First-principles data

MACE-MPA-0 (machine-learned potential) gives Hf5Ru4Ni [P4/mmm] a volume of 16.9 Å³ per atom.

r2SCAN+D3(BJ)+SOC gives In4P3Sb [R3m] a volume of 27.5 Å³ per atom.

PET-OMat-S (machine-learned potential) predicts that NbRu2NiAl2 [Amm2] has a volume of 14.1 Å³ per atom.

DFT-PBEsol gives CdBe2HgTe4 [I-4] a volume of 27.4 Å³ per atom.

DFT-PBEsol gives LaYMg5Cd [P4/mmm] a volume of 24.0 Å³ per atom.

EAM (force field) predicts that CoCu2Al4 [R-3m] (remark: doubtful: it relaxed to a cell whose proportions differ from the given one's by over 8%) has a volume of 14.5 Å³ per atom.

PET-OMat-S (machine-learned potential) predicts that Sc2FePt [P4/mmm] has a volume of 16.5 Å³ per atom.

SevenNet-l3i5+D3(BJ) (machine-learned potential) predicts that Cs2AgCoI6 [P-3m1] has a volume of 38.1 Å³ per atom.

DFT-r2SCAN gives BeGeAs2 [I-42d] a volume of 19.8 Å³ per atom.

DFT-r2SCAN predicts that NaSrBi [P-62m] has a volume of 33.6 Å³ per atom.

DFT-r2SCAN gives Li2BeGe [F-43m] a volume of 12.2 Å³ per atom.

r2SCAN+D3(BJ) gives Ga2Te4Se [C2/m] a volume of 30.6 Å³ per atom.